First-principles data

With r2SCAN+U, we obtain for Cu2ZnMn(AsO4)2 (space group P-1) a volume per atom of 12.2 Å^3/atom.

Calculations on Si3B10C (space group Cm) with r2SCAN meta-GGA yield a volume per atom of 9.7 Å^3/atom.

Calculations on Co3Ga (space group P4/mmm) with r2SCAN meta-GGA yield a volume per atom of 11.5 Å^3/atom.

With r2SCAN meta-GGA, we obtain for Mn4CoAu (space group P42/mmc) a volume per atom of 14.4 Å^3/atom.